## TaRuIrZn (F-43m)
DFT-r2SCAN results
incompressibility: 266 GPa

## tetragonal intermetallic Y₃RuPd₂ (P4/mmm, No. 123)
DFT-r2SCAN results
modulus of rigidity: 40.5 GPa
modulus of elasticity: 107 GPa
lateral contraction ratio ν: 0.33
calculated density: 7.75 g/cm3
B: 102 GPa
AU: 0.26

## C9H7N3O (C2/c)
r²SCAN+rVV10 results
energy separation ΔE to the next valence band: 0.00 eV

## trigonal silver bismuth oxide (Ag₅Bi₂O₆) (P3̄1m, No. 162)
DFT-r2SCAN results
local magnetic moment on O: 0.06 μB